Computed values

near-interfacial C_i defect in the SiO$_{2}$-on-4H-SiC(1$\bar{1}$00) structure, in SiO$_{2}$ (amorphous), d = 5.7 Å from interface 1, bonded neighbours 1 O + 1 Si and 1 O + 2 Si in charge states +2 and -2, respectively / HSE06 (remark: one site in one model; one charge is only metastable; includes a wider rearrangement of the stack; this method missed its lab check; includes rebonding) / vertical level above valence band of 4H-SiC (charge -1 to 0) 1.44 eV / relaxation energy after the vertical transition (charge -1 to 0) 2.05 eV / mass-weighted displacement ΔQ between the charge states (0/-1) 6.5 amu^½ Å